We ran r2SCAN on K2Cr3As3 (space group Amm2) and found that its Cr 3d projected DOS at the Fermi level (states/eV per Cr atom) is 0.33, its As 4s projected DOS at the Fermi level (states/eV per As atom) is 0.007 and its As 4p projected DOS at the Fermi level (states/eV per As atom) is 0.18. When VNi2Pt2 (space group C2/m) is calculated with r2SCAN, the V 3d projected DOS at the Fermi level (states/eV per V atom) is 1.05, the Ni 3d projected DOS at the Fermi level (states/eV per Ni atom) is 1.25 and the Pt 5d projected DOS at the Fermi level (states/eV per Pt atom) is 0.57. We ran r2SCAN on TiRuAs (space group Ima2) and found that its Ti 3d projected DOS at the Fermi level (states/eV per Ti atom) is 0.83, its Ru 4d projected DOS at the Fermi level (states/eV per Ru atom) is 0.49, its As 4s projected DOS at the Fermi level (states/eV per As atom) is 0.012 and its As 4p projected DOS at the Fermi level (states/eV per As atom) is 0.095. We ran r²SCAN+rVV10 on Ba5As2 (space group C2/c) and found that its Ba 5d projected DOS at the Fermi level (states/eV per Ba atom) is 0.56, its As 4s projected DOS at the Fermi level (states/eV per As atom) is 0.012 and its As 4p projected DOS at the Fermi level (states/eV per As atom) is 0.074. When ordered Hf0.5Zr1.5BiAs (space group P3m1) is calculated with r2SCAN, the Hf 5d projected DOS at the Fermi level (states/eV per Hf atom) is 0.44, the Zr 4d projected DOS at the Fermi level (states/eV per Zr atom) is 0.49, the Bi 6s projected DOS at the Fermi level (states/eV per Bi atom) is 0.005, the Bi 6p projected DOS at the Fermi level (states/eV per Bi atom) is 0.039, the As 4s projected DOS at the Fermi level (states/eV per As atom) is 0.001 and the As 4p projected DOS at the Fermi level (states/eV per As atom) is 0.021. When TiAgAuIn (space group I-4m2) is calculated with r2SCAN, the Ti 3d projected DOS at the Fermi level (states/eV per Ti atom) is 1.15, the Ag 4d projected DOS at the Fermi level (states/eV per Ag atom) is 0.037, the Au 5d projected DOS at the Fermi level (states/eV per Au atom) is 0.11, the In 5s projected DOS at the Fermi level (states/eV per In atom) is 0.014 and the In 5p projected DOS at the Fermi level (states/eV per In atom) is 0.21. We ran r2SCAN on TaMnFe (space group Imma) and found that its Ta 5d projected DOS at the Fermi level (states/eV per Ta atom) is 0.45, its Mn 3d projected DOS at the Fermi level (states/eV per Mn atom) is 0.42 and its Fe 3d projected DOS at the Fermi level (states/eV per Fe atom) is 0.43. When PuRuSb (space group P-62m) is calculated with r2SCAN, the Pu 6d projected DOS at the Fermi level (states/eV per Pu atom) is 0.19, the Pu 5f projected DOS at the Fermi level (states/eV per Pu atom) is 1.66, the Ru 4d projected DOS at the Fermi level (states/eV per Ru atom) is 0.41, the Sb 5s projected DOS at the Fermi level (states/eV per Sb atom) is 0.007 and the Sb 5p projected DOS at the Fermi level (states/eV per Sb atom) is 0.15.